First-principles data

formula & space group & system & functional & mean electron mass [m_e] \\
\hline
Ga3AlN4 & Pmm2 & - & PBEsol & 0.20 \\
Rb$_{3}$Cl$_{2}$I & P$\bar{6}$m2 & - & optB88-vdW & 0.40 \\
AgCoAsCl & R3m & - & r²SCAN & 0.50 \\
Al$_2$GaInO$_6$ & No. 146 & +2.4% uniaxial deformation along [0001], cell otherwise fixed & PBEsol & 0.29 \\
MgZnSSe & P3m1 & -1.2% (0001) biaxial strain & PBE & 0.16 \\
GeSiO4 & C2 & - & PBEsol & 0.59 \\
LiGaMo$_{2}$O$_{8}$ & P$\bar{1}$ & -1.2% (010) biaxial strain & r²SCAN & 5.53 \\
Cd$_{2}$ZnTe$_{3}$ & I$\bar{4}$m2 & - & PBEsol & 0.06 \\
WMo$_{3}$Te$_{8}$ & Imm2 & -2.4% (001) biaxial strain & rev-vdW-DF2 & 0.46 \\
WMo$_{3}$Se$_{8}$ & Imm2 & +0.8% (010) biaxial strain & GFN1-xTB (tight binding) & 0.90 \\
GaAl$_{3}$N$_{4}$ & Pm & +2% (010) biaxial strain & PBEsol & 0.26 \\
MgZnO$_{2}$ & R$\bar{3}$m & +2% biaxial (0001) strain at constant perpendicular cell length & GLLB-SC & 0.31 \\
antifluorite Li$_{2}$S & - & - & PBE & 0.41 \\
AlGa$_{3}$O$_{6}$ & R3 & +0.8% (10$\bar{1}$0) biaxial strain & PBEsol & 0.27 \\
anatase-type ZrO$_{2}$ & I4$_{1}$/amd & -3% biaxial (110) strain at constant perpendicular cell length & LDA & 0.53 \\
LiPSe$_{2}$ & Cm & - & PBE & 0.06 \\